Calculated properties

Formula	Space group	Method	E_f [eV atom⁻¹]
Ti₂Pt	I4/mmm, no. 139	GAM	-0.6